Calculated properties

Crystal, Symmetry, System, Theory, Remark, Result
PbTeWO6, No. 143, -, DFT-PBEsol, -, mean atomic volume 14.9 Å3/atom
AgCu2Ga5, No. 8, -, DFT-r2SCAN, -, DOS within ~0.2 eV of E_F 0.280 states/eV per atom
Cs2InCl5, No. 123, -, PET-OMat-S (machine-learned potential), -, bulk modulus K 10 GPa
MgLuNi2P2, No. 164, -, HSE12s, -, DOS within ~0.2 eV of E_F 0.209 states/eV per atom
TlPtAsO6, No. 149, -, MACE-MPA-0 (machine-learned potential), -, bulk modulus K 101 GPa
Ta11W, No. 65, "under biaxial strain of +4.5% in the (001) plane, other dimensions fixed", PET-OMAD-S (machine-learned potential), -, strain energy per atom 78.09 meV per atom; average in-plane stress (σ_xx + σ_yy)/2 (tensile > 0) 14.69 GPa
Co4AgRu5, P4/mmm, -1% uniaxial strain along [100], DFT-r2SCAN, doubtful, mean atomic volume 12.7 Å3/atom
Y2MnS4, No. 227, -, mBEEF, -, directionally averaged hole effective mass (harmonic mean) 0.587 mₑ; maximum atom-resolved spin moment 4.482 μ_B
AgAuAl2S4, P2221, -, DFT-r2SCAN, -, electron effective mass m* 0.22 mₑ
Ag3InSnBi, No. 146, shear strain of +4.5% between the [0001] and [1-100] directions, DFT-r2SCAN, -, calculated E_gap 0.00 eV
KAg2PSe4, No. 23, -, DFT-r2SCAN, -, mean atomic volume 26.2 Å3/atom
La4BiAs2Te, No. 10, -, DFT-r2SCAN, -, Debye temperature from elastic wave velocities 241.6 K
ZrSi, No. 65, keeping the TaSi lattice, DFT (LDA), -, DOS within ~0.2 eV of E_F 0.494 states/eV per atom; average electron speed at the Fermi level 4.758 10⁵ m/s
InPO4, No. 180, -, DFT-PBEsol, doubtful, directionally averaged hole effective mass (harmonic mean) 3.684 mₑ
Sc5In4Ge, No. 123, -, PET-OMAD-S (machine-learned potential), -, isotropic shear modulus μ (Hill approximation) 37.74 GPa; VRH Young's modulus 96.27 GPa; c11 115.3 GPa; c12 40.64 GPa; c13 54.62 GPa; c33 114.3 GPa
Fe6PtPdNi2, No. 99, "under biaxial strain of -4.5% in the (001) plane, other dimensions fixed", DFT-PBEsol, -, calculated E_gap 0.00 eV